Calculated properties

With r²SCAN, we obtain for an O atom (bonded to 1 In and 2 Ga; 2.17 Å from the defect) at interstitial H (charge -1; as a hydroxyl; nearest metals In at 2.7 Å, In at 2.8 Å, In at 2.8 Å, Ga at 2.8 Å and Ga at 2.9 Å) in amorphous InGaZnO4 of low density (4.75 g/cm³) (remark: not checked against measurements; a learned potential made the glass; it may ionize in a larger cell; metals trap two of the electrons, and in HSE06 such forms are almost never as stable as charge +1; includes a lasting rearrangement of the glass; without the cell's charged background, about 0.2 eV higher per unit of positive charge; with the core hole its sign may differ) an initial-state O 1s core-level shift (CLS) from the mean O binding energy in the defect-free film of 0.43 eV and an initial-state O 1s core-level binding energy shift relative to the same atom in the defect-free structure of -0.03 eV.